Calculated properties

crystal & space group & system & functional & result \\
\hline
LaNiO2 & P4/mmm & +1.6% uniaxial strain along [001] & HISS & D(E) averaged from about 0.2 eV below to about 0.2 eV above EF 0.046 states/eV per atom; near-EF spin polarization 73.57 %; largest on-site spin moment 1.002 μB; strain energy 2.719 meV/atom; uniaxial tensile stress (negative in compression) 4.090 GPa \\
CoAs2O6 & P-31m & - & LAK & net magnetization 0.33 Bohr magnetons per atom \\